Computed values

Within DD-PBE0 on HSE06 geometries, a substitutional cadmium impurity in Si (charge 0, spin 1, about C3v symmetry, nucleus: Cd with 4 Si at 2.47 to 2.58 Å, part of the defect, 2.57 Å from the atom with the most spin) (remark: the ground state is unsure; the isotropic part lacks core polarization) is found to have a ¹¹¹Cd isotropic hyperfine coupling constant of 114 MHz and a b(¹¹¹Cd) [A∥ = a + 2b] of 32.3 MHz.